1. Y6As5Bi in C2/m, neutral O interstitial, 36-atom cell, from the pure elements: r²SCAN defect formation energy -1.85 eV
2. VPd14Ga in P4/mmm, #123, neutral vanadium on the Pd site (site 5 of 5), vs. pure elements, 32 atoms/cell: GGA-PBEsol defect formation energy -0.96 eV
3. Hf6VSb2 in P31m, #157, neutral vanadium on the Sb site, vs. pure elements, 27 atoms/cell: r²SCAN defect formation energy 2.97 eV
4. SrCaSi in P31m, #157, neutral N in an interstitial position (N(i)), vs. pure elements, 27 atoms/cell: LDA (remark: doubtful: it includes the strain energy of another functional's geometry) defect formation energy -1.91 eV
5. Zr2Ti2Se5Te3 in P1, #1, neutral Zr vacancy (VZr) (next to 4 Se and 2 Te), vs. pure elements, 36 atoms/cell: rVV10 defect formation energy 4.41 eV
6. Hf2Pt2S3Se5, neutral S on the Pt site (SPt) in a sheet, vs. pure elements, 36 atoms/cell: r²SCAN defect formation energy 2.64 eV
7. Ca8Sb5P in I-4, #82, neutral Sb self-interstitial (Sb(i)), vs. pure elements, 28 atoms/cell: r²SCAN defect formation energy 0.40 eV
8. Cd5ZnS3Se3 in P3m1, #156, neutral Cd vacancy (VCd) (site 2 of 5), vs. pure elements, 36 atoms/cell: LDA (remark: doubtful: it includes the strain energy of another functional's geometry) defect formation energy 3.60 eV
9. YMnGeO5 in P-1, neutral Y vacancy, 32-atom cell, from the pure elements: mBEEF (remark: doubtful: it includes the strain energy of another functional's geometry) defect formation energy 9.72 eV
10. Ag3BrI2 in Cm, #8, neutral O in an interstitial position (O(i)), vs. pure elements, 30 atoms/cell: mBEEF (remark: doubtful: it includes the strain energy of another functional's geometry) defect formation energy 0.79 eV
11. Au12AgZn3 in P4/mmm, #123, neutral Au vacancy (VAu) (site 3 of 5), vs. pure elements, 32 atoms/cell: GGA-PBEsol defect formation energy 0.60 eV
12. Sn5Ge2Si9 in P1, #1, neutral Sn vacancy (VSn) (site 5 of 5), vs. pure elements, 32 atoms/cell: PET-OMAD-S (machine-learned potential) defect formation energy 1.03 eV
13. Sn4Ge2S3Te3 in Pm, #6, neutral Sn on the Te site (SnTe) (next to 6 Sn), vs. pure elements, 24 atoms/cell: GGA-PBEsol defect formation energy 1.23 eV
14. Hf2AlN MAX phase, neutral H in an interstitial position (H(i)), vs. pure elements, 32 atoms/cell: OFR2 (remark: doubtful: it includes the strain energy of another functional's geometry) defect formation energy -0.12 eV
15. Fe2NiZnN in P4/mmm, #123, neutral Ni on the Zn site (NiZn), vs. pure elements, 30 atoms/cell: MACE-MPA-0 (machine-learned potential) defect formation energy 0.59 eV
16. Ti2SiAs3 in P-4m2, #115, neutral As vacancy (VAs) (8-fold site), vs. pure elements, 48 atoms/cell: r2SCAN+SOC (remark: doubtful: it includes the strain energy of another functional's geometry) defect formation energy 1.53 eV
17. La2RuPt3As4 in P-4m2, #115, neutral La vacancy (VLa), vs. pure elements, 30 atoms/cell: GGA-PBEsol defect formation energy 4.41 eV
18. MgPt4PdSb in P4/mmm, neutral Pd-on-Mg antisite, 28-atom cell, from the pure elements: PET-OMAD-S (machine-learned potential) defect formation energy 2.36 eV
19. Pb7SSe4Te2 in C2/m, #12, neutral Li in an interstitial position (Li(i)), vs. pure elements, 42 atoms/cell: r²SCAN (remark: doubtful) defect formation energy -0.32 eV
20. NaCdSbS3 in C2/c, #15, neutral S vacancy (VS) (6-fold site), vs. pure elements, 24 atoms/cell: r2SCAN+SOC (remark: doubtful: it includes the strain energy of another functional's geometry) defect formation energy 2.31 eV
21. SrPdF6 in R-3, #148, neutral Pd vacancy (VPd), vs. pure elements, 32 atoms/cell: GGA-PBEsol defect formation energy 10.50 eV
22. In4HgTe3 in P2/c, #13, neutral In vacancy (VIn) (next to 1 Hg and 5 Te), vs. pure elements, 32 atoms/cell: HSE06 (remark: doubtful: it includes the strain energy of another functional's geometry) defect formation energy 0.51 eV
23. BaTiH4 in R-3m, neutral Ba vacancy, 42-atom cell, from the pure elements: r2SCAN+SOC (remark: doubtful: the cells may differ in a second way, such as a distortion that only some of them made, so their differences needn't come from the stated change) defect formation energy -3.20 eV
24. CaPt3PdB in P6/mmm, neutral Pt-on-Pd antisite, 36-atom cell, from the pure elements: GGA-PBEsol defect formation energy 0.00 eV